formula	space group	method	result
PrNi2P2 (103) surface	I4/mmm	RPBE	E_ads(C) from RPBE 3.18 eV; DFT-RPBE CH3 adsorption energy 0.87 eV; difference in adsorption energy (C minus CH3) calculated with the RPBE functional 2.32 eV
PrCo2P2 (001) surface	I4/mmm	RPBE	E_ads(C) from RPBE 3.23 eV